{"formula": "Ca₅Ge₃", "sg": "I4/mcm", "case": "electron transport", "xc": "HSE06 + SOC", "Seebeck coefficient at 900 K (doping 1e+18 per cm³) [μV/K]": -36, "Seebeck coefficient at 900 K (doping 1e+19 per cm³) [μV/K]": -37, "Seebeck coefficient at 900 K (doping 1e+20 per cm³) [μV/K]": -44, "Seebeck coefficient at 900 K (doping 1e+21 per cm³) [μV/K]": -58}
{"formula": "CuGaS₂", "sg": "Pmn2₁", "case": "electron transport", "xc": "HSE06 + SOC", "Seebeck coefficient at 900 K (doping 1e+18 per cm³) [μV/K]": -372, "Seebeck coefficient at 900 K (doping 1e+19 per cm³) [μV/K]": -243, "Seebeck coefficient at 900 K (doping 1e+20 per cm³) [μV/K]": -110}
{"formula": "Mg4Te3Se", "sg": "P-4m2", "case": "electrons", "xc": "r²SCAN + SOC", "Seebeck coefficient at 900 K (doping 1e+18 per cm³) [μV/K]": -476, "Seebeck coefficient at 900 K (doping 1e+19 per cm³) [μV/K]": -283, "Seebeck coefficient at 900 K (doping 1e+20 per cm³) [μV/K]": -133}
{"formula": "CaAuSb", "sg": "P6₃mc", "case": "p-type carriers", "xc": "r²SCAN + SOC", "remark": "The undoped crystal's own electrons and holes change the coefficient by 10 μV/K or more up to 10²⁰ per cm³ at 300 K, up to 10²⁰ at 600 K and up to 10²⁰ at 900 K, and the second set's often at heavier doping and lower temperature too. Those values, of which some even have their sign reversed, hang on the overlap, and on giving electrons and holes the same relaxation time. r2SCAN can close a real gap", "Seebeck coefficient at 900 K (doping 1e+18 per cm³) [μV/K]": -22, "Seebeck coefficient at 900 K (doping 1e+19 per cm³) [μV/K]": -18, "Seebeck coefficient at 900 K (doping 1e+20 per cm³) [μV/K]": 21}
{"formula": "Cd₂TeS", "sg": "P4̄m2", "case": "p-type carriers", "xc": "HSE06 + SOC", "Seebeck coefficient at 900 K (doping 1e+18 per cm³) [μV/K]": 638, "Seebeck coefficient at 900 K (doping 1e+19 per cm³) [μV/K]": 444, "Seebeck coefficient at 900 K (doping 1e+20 per cm³) [μV/K]": 270, "Seebeck coefficient at 900 K (doping 1e+21 per cm³) [μV/K]": 146}
{"formula": "SrYScTe₄", "sg": "P2/m", "case": "p-type carriers", "xc": "r²SCAN + SOC", "remark": "The undoped crystal's own electrons and holes change the coefficient by 10 μV/K or more up to 10¹⁸ per cm³ at 600 K and up to 10¹⁹ at 900 K, and the second set's often at heavier doping and lower temperature too. Those values hang on the gap, and on giving electrons and holes the same relaxation time. r2SCAN usually makes a gap too narrow. HSE06 gives these bands a gap of 0.73 eV", "Seebeck coefficient at 900 K (doping 1e+18 per cm³) [μV/K]": 42, "Seebeck coefficient at 900 K (doping 1e+19 per cm³) [μV/K]": 212, "Seebeck coefficient at 900 K (doping 1e+20 per cm³) [μV/K]": 172, "Seebeck coefficient at 900 K (doping 1e+21 per cm³) [μV/K]": 62}
{"formula": "Rb2TiBr6", "sg": "Fm-3m", "case": "electrons", "xc": "HSE06 + SOC", "Seebeck coefficient at 900 K (doping 1e+18 per cm³) [μV/K]": -821, "Seebeck coefficient at 900 K (doping 1e+19 per cm³) [μV/K]": -623, "Seebeck coefficient at 900 K (doping 1e+20 per cm³) [μV/K]": -424, "Seebeck coefficient at 900 K (doping 1e+21 per cm³) [μV/K]": -225}
{"formula": "Sr(H₂PO₂)₂", "sg": "C2/c", "case": "p-type carriers", "xc": "HSE06 + SOC", "Seebeck coefficient at 900 K (doping 1e+18 per cm³) [μV/K]": 816, "Seebeck coefficient at 900 K (doping 1e+19 per cm³) [μV/K]": 618, "Seebeck coefficient at 900 K (doping 1e+20 per cm³) [μV/K]": 419, "Seebeck coefficient at 900 K (doping 1e+21 per cm³) [μV/K]": 222}
{"formula": "Ag₂PdO₂", "sg": "Immm", "case": "electron transport", "xc": "r²SCAN + SOC", "remark": "The undoped crystal's own electrons and holes change the coefficient by 10 μV/K or more up to 10¹⁸ per cm³ at 300 K, up to 10¹⁹ at 600 K and up to 10²⁰ at 900 K, and the second set's often at heavier doping and lower temperature too. Those values hang on the gap, and on giving electrons and holes the same relaxation time. r2SCAN usually makes a gap too narrow. HSE06 gives these bands a gap of 1.10 eV", "Seebeck coefficient at 900 K (doping 1e+18 per cm³) [μV/K]": -68, "Seebeck coefficient at 900 K (doping 1e+19 per cm³) [μV/K]": -88, "Seebeck coefficient at 900 K (doping 1e+20 per cm³) [μV/K]": -190, "Seebeck coefficient at 900 K (doping 1e+21 per cm³) [μV/K]": -102}
{"formula": "C8H10CdK2N2", "sg": "C2/c", "case": "holes", "xc": "HSE06 + SOC", "Seebeck coefficient at 900 K (doping 1e+18 per cm³) [μV/K]": 739, "Seebeck coefficient at 900 K (doping 1e+19 per cm³) [μV/K]": 541, "Seebeck coefficient at 900 K (doping 1e+20 per cm³) [μV/K]": 342, "Seebeck coefficient at 900 K (doping 1e+21 per cm³) [μV/K]": 142}
{"formula": "Nb₃TeI₇", "sg": "P3m1", "case": "p-type carriers", "xc": "HSE06 + SOC", "Seebeck coefficient at 900 K (doping 1e+18 per cm³) [μV/K]": 297, "Seebeck coefficient at 900 K (doping 1e+19 per cm³) [μV/K]": 543, "Seebeck coefficient at 900 K (doping 1e+20 per cm³) [μV/K]": 355, "Seebeck coefficient at 900 K (doping 1e+21 per cm³) [μV/K]": 169}
{"formula": "BaZnBi₂", "sg": "I4/mmm", "case": "p-type carriers", "xc": "HSE06 + SOC", "Seebeck coefficient at 900 K (doping 1e+18 per cm³) [μV/K]": -5, "Seebeck coefficient at 900 K (doping 1e+19 per cm³) [μV/K]": -4, "Seebeck coefficient at 900 K (doping 1e+20 per cm³) [μV/K]": 6, "Seebeck coefficient at 900 K (doping 1e+21 per cm³) [μV/K]": 39}